{"formula": "clean (100)-oriented TiN surface", "case": "reaction Mo(CO)6 → Mo(CO)5* + CO* at a full inhibitor layer of ethanol (bound by EtOH → C2H5O* + ½ H2; 6.7 per nm²), 1.78 nm² surface unit cell, gas-phase pressure of 10 Pa", "xc": "transition-state theory on r²SCAN+rVV10", "remark": "not checked against measurements; from a constrained structure, not a true saddle; with estimated vibrations", "log10 of the reverse rate constant in s⁻¹ at 250 °C": 3.2}
{"formula": "bare Mo(110)", "case": "reaction MoF6 → MoF4* + F* + F* at a full inhibitor layer of butanal (bound by butanal → C4H7O* + ½ H2; 5.9 per nm²), less one molecule per cell,, 1.54 nm² cell, gas at 10 Pa", "xc": "transition-state theory on r²SCAN+rVV10", "remark": "not checked against measurements; from a constrained structure, not a true saddle; the inhibitors move aside, over an unknown barrier; the rate leaves out the wait in a deeper state, so may be far too fast; the top may be a constrained point on the way into the layer; with estimated vibrations", "log10 of the reverse rate constant in s⁻¹ at 400 °C": -1.5, "log10 γ (γ = reaction probability per collision) at 400 °C": 0.0}
{"formula": "Si0.5Ge0.5(100)-(2×1), with one H on each dimer atom", "case": "reaction Si-H* + MoF6 → Si-F* + MoHF5, 1.22 nm² cell, gas at 10 Pa", "xc": "transition-state theory on HSE06-D3(BJ)//r²SCAN+rVV10", "remark": "r2SCAN+rVV10 missed its lab check on sticking probabilities; one random arrangement of the alloy; the path was followed in a higher electronic state", "log10 of the reverse rate constant in s⁻¹ at 250 °C": 6.0, "log10 γ (γ = reaction probability per collision) at 250 °C": -7.9}
{"formula": "(0001)-oriented hexagonal La2O3 with a hydroxyl-terminated surface carrying 10.0 OH sites per nm²", "case": "reaction Ru(tmm)(CO)3 → RuC7H6O3* (in which the surface's O-H bond parts; Ru(tmm)(CO)3 = tricarbonyl(trimethylenemethane)ruthenium) at a full inhibitor layer of aniline (bound by aniline + OH* → C6H6N* + H2O; 3.3 per nm²), 1.20 nm² surface unit cell, gas-phase pressure of 10 Pa", "xc": "transition-state theory on r²SCAN+rVV10", "remark": "not checked against measurements; includes a rearrangement of the surface; other bonds change too; the inhibitors move aside, over an unknown barrier; the slab has a lower form; the surface has many forms, and lower ones may exist; with estimated vibrations", "log10 of the reverse rate constant in s⁻¹ at 250 °C": -2.6}
{"formula": "bare Cu(111) slab", "case": "reaction TiBr4 → TiBr3* + Br* at a full inhibitor layer of aniline (bound by aniline → C6H6N* + ½ H2; 5.4 per nm²), 1.48 nm² surface unit cell, gas-phase pressure of 10 Pa", "xc": "transition-state theory on optB88-vdW//r²SCAN+rVV10", "remark": "not checked against measurements; a surface atom is drawn up, over an unknown barrier; from a constrained structure, not a true saddle; includes a rearrangement of the surface; the inhibitors move aside, over an unknown barrier; the top may be a constrained point on the way into the layer; the top of the way in, as none of the reaction's own was located; with estimated vibrations", "log10 of the reverse rate constant in s⁻¹ at 400 °C": -6.6}
{"formula": "a-WO3 with 4.1 OH/nm² (W native oxide model)", "case": "reaction O-H* + MoCl5 → O-MoCl4* + HCl at a full inhibitor layer of acetic acid (bound by AcOH + OH* → C2H3O2* + H2O; 3.4 per nm²), 1.46 nm² surface unit cell, gas-phase pressure of 10 Pa", "xc": "transition-state theory on optB88-vdW//r²SCAN+rVV10", "remark": "not checked against measurements; a product has no bond to the surface, and might desorb; a surface atom is drawn up, over an unknown barrier; an unconfirmed saddle; may be too low, as electrons probably enter the slab's coarsely sampled conduction band; one patch of a glass that a learned potential made; with estimated vibrations", "log10 of the reverse rate constant in s⁻¹ at 400 °C": 0.6}
{"formula": "bare Ru(0001)", "case": "reaction Cu(hfac)2 → C10HCuF12O4* + H* (by C-H scission; Cu(hfac)2 = bis(hexafluoroacetylacetonato)copper), 1.57 nm² cell, gas at 10 Pa", "xc": "transition-state theory on r²SCAN+rVV10", "remark": "this method missed its lab check on sticking probabilities", "log10 of the reverse rate constant in s⁻¹ at 250 °C": 0.2, "log10 γ (γ = reaction probability per collision) at 250 °C": 0.0}
{"formula": "bare W(110)", "case": "reaction MoCl5 → MoCl4* + Cl* at a full inhibitor layer of aniline (bound by aniline → C6H6N* + ½ H2; 2.7 per nm²), 1.48 nm² cell, gas at 10 Pa", "xc": "transition-state theory on optB88-vdW//r²SCAN+rVV10", "remark": "not checked against measurements; from a constrained structure, not a true saddle; its electronic state is in doubt; other bonds change too; the inhibitors move aside, over an unknown barrier; with estimated vibrations", "log10 of the reverse rate constant in s⁻¹ at 400 °C": 12.4}
{"formula": "bare a-Al2O3", "case": "reaction [C6H5N]H* + Ru(EtCp)2 → [C6H5N]Ru(EtCp)* + EtCpH (Ru(EtCp)2 = bis(ethylcyclopentadienyl)ruthenium) at a full inhibitor layer of aniline (bound by aniline → C6H6N* + H*; 2.7 per nm²), less one molecule per cell,, 1.11 nm² surface unit cell, gas-phase pressure of 10 Pa", "xc": "transition-state theory on ωB97M-V//r²SCAN+rVV10", "remark": "not checked against measurements; one patch of a glass that a learned potential made; with estimated vibrations", "log10 of the reverse rate constant in s⁻¹ at 250 °C": -0.2, "Arrhenius activation energy for desorption of the gaseous product at 250 °C [eV]": 0.61, "log10 of the desorption rate constant of the gaseous product in s⁻¹ at 250 °C": 12.1, "log10 γ (γ = reaction probability per collision) at 250 °C": -31.3}
{"formula": "a-HfO2 slab with 6.7 surface OH per nm²", "case": "reaction C6H6O3P* + H* → C6H6 + HO3P* at a full inhibitor layer of phenylphosphonic acid (bound by PhPO3H2 + OH* → PC6H5O3* + H* + H2O; 3.3 per nm²), 1.19 nm² of surface per supercell", "xc": "transition-state theory on HSE06-D3(BJ)//r²SCAN+rVV10", "remark": "r2SCAN+rVV10 missed its lab check on layers' densities and losses; one patch of a glass that a learned potential made; other bonds change too", "log10 of the reverse rate constant in s⁻¹ at 250 °C": 7.7, "Arrhenius activation energy for desorption of the gaseous product at 250 °C [eV]": 0.58, "log10 of the desorption rate constant of the gaseous product in s⁻¹ at 250 °C": 9.9}
{"formula": "bare Pt(111)", "case": "reaction C4H9S* → C4H9* + S* at a full inhibitor layer of butanethiol (bound by BuSH → C4H9S* + ½ H2; 5.4 per nm²), 1.67 nm² cell", "xc": "transition-state theory on r²SCAN+rVV10", "remark": "this method missed its lab check on layers' densities and losses; the products may lie far above their lowest places; the reference surface relaxed to a lower form; with estimated vibrations", "log10 of the reverse rate constant in s⁻¹ at 250 °C": 6.2}
{"formula": "disordered RuO2 layer on Ru(0001), with 3.8 OH per nm² (a model of ruthenium's native oxide)", "case": "reaction O-H* + Hf(NMe2)4 → O-Hf(NMe2)3* + HNMe2 (Hf(NMe2)4 = tetrakis(dimethylamido)hafnium) at a full inhibitor layer of pyridine (bound by pyridine → pyridine*; 1.9 per nm²), less one molecule per cell,, 1.57 nm² cell, gas at 10 Pa", "xc": "transition-state theory on optB88-vdW//r²SCAN+rVV10", "remark": "not checked against measurements; from a constrained structure, not a true saddle; its electronic state is in doubt; one patch of a glass that a learned potential made; with estimated vibrations", "log10 of the reverse rate constant in s⁻¹ at 250 °C": 10.9, "log10 γ (γ = reaction probability per collision) at 250 °C": 0.0}
{"formula": "a-Si3N4 surface bearing 4.3 NH2 groups and 4.3 NH groups per nm²", "case": "reaction NH2* + ethanedithiol → C2H5S2* + NH3 (ethanedithiol = 1,2-ethanedithiol), 1.16 nm² surface unit cell, gas-phase pressure of 10 Pa", "xc": "transition-state theory on rev-vdW-DF2//r²SCAN+rVV10", "remark": "this method missed its lab check on sticking probabilities; its edge-sharing tetrahedra may be unusually reactive; one patch of a glass that a learned potential made; the saddle covers only part of the step; the slab has a lower form", "log10 of the reverse rate constant in s⁻¹ at 250 °C": 2.8}
{"formula": "OH-covered wurtzite CoO(0001) (5.7 bridging OH/nm²) as a model for the native oxide on Co", "case": "reaction SiMe2(NMe2)2 → SiMe2(NMe2)* + NMe2* (SiMe2(NMe2)2 = bis(dimethylamino)dimethylsilane), 1.40 nm² surface unit cell, gas-phase pressure of 10 Pa", "xc": "transition-state theory on optB88-vdW//r²SCAN+rVV10", "remark": "r2SCAN+rVV10 missed its lab check on sticking probabilities; this method nearly closes the oxide's gap", "log10 of the reverse rate constant in s⁻¹ at 250 °C": 0.0}
{"formula": "amorphous MoO3 with 4.1 OH/nm² (model of the native oxide on Mo)", "case": "reaction O-H* + HfCl4 → O-HfCl3* + HCl at a full inhibitor layer of pyridine (bound by pyridine → C5H4N* + H*; 2.0 per nm²), 1.46 nm² surface unit cell, gas-phase pressure of 10 Pa", "xc": "transition-state theory on rev-vdW-DF2//r²SCAN+rVV10", "remark": "not checked against measurements; a structure isn't fully relaxed; from a constrained structure, not a true saddle; its electronic state is in doubt; one patch of a glass that a learned potential made; with estimated vibrations", "log10 of the reverse rate constant in s⁻¹ at 250 °C": 9.4}
{"formula": "bare Co(0001) slab", "case": "reaction Ru(acac)2(CO)2 → C12H13O6Ru* + H* (by C-H scission; Ru(acac)2(CO)2 = bis(acetylacetonato)dicarbonylruthenium), 1.47 nm² surface unit cell, gas-phase pressure of 10 Pa", "xc": "transition-state theory on rev-vdW-DF2//r²SCAN+rVV10", "remark": "this method missed its lab check on sticking probabilities; a higher saddle may lie on the way; an unconfirmed saddle; from a constrained structure, not a true saddle", "log10 of the reverse rate constant in s⁻¹ at 250 °C": 7.4, "log10 γ (γ = reaction probability per collision) at 250 °C": 0.0}
{"formula": "bare C54-TiSi2(001)", "case": "reaction Ru(C6H6)(chd) → C12H13Ru* + H* (by C-H scission; Ru(C6H6)(chd) = (benzene)(1,3-cyclohexadiene)ruthenium), 1.57 nm² cell, gas at 10 Pa", "xc": "transition-state theory on optB88-vdW//r²SCAN+rVV10", "remark": "r2SCAN+rVV10 missed its lab check on sticking probabilities; a higher saddle may lie on the way; the slab has a lower form", "log10 of the reverse rate constant in s⁻¹ at 250 °C": 9.3, "log10 γ (γ = reaction probability per collision) at 250 °C": 0.0}
{"formula": "(2×1)-reconstructed Si(100) with each dimer capped by one NH2 and one H (NH2 groups all on the same side of the row)", "case": "reaction N-H* + MoCl5 → N-MoCl4* + HCl, 1.18 nm² surface unit cell, gas-phase pressure of 10 Pa", "xc": "transition-state theory on optB88-vdW//r²SCAN+rVV10", "remark": "r2SCAN+rVV10 missed its lab check on sticking probabilities; a higher saddle may lie on the way; other bonds change too; the adsorbed by-product has given its proton to another atom; the saddle covers only part of the step; the saddle may be that of another motion", "log10 of the reverse rate constant in s⁻¹ at 250 °C": 11.6}
{"formula": "bare Si-Co-Si-terminated CoSi2(111) surface", "case": "reaction [C4H9S]* + MoCl5 → Cl* + [C4H9S]MoCl4 at a full inhibitor layer of butanethiol (bound by BuSH → C4H9S* + H*; 3.6 per nm²), 1.10 nm² surface unit cell, gas-phase pressure of 10 Pa", "xc": "transition-state theory on rev-vdW-DF2//r²SCAN+rVV10", "remark": "not checked against measurements; each molecule is taken to wait as the bound ion; other bonds change too; with estimated vibrations", "log10 of the reverse rate constant in s⁻¹ at 400 °C": 4.4}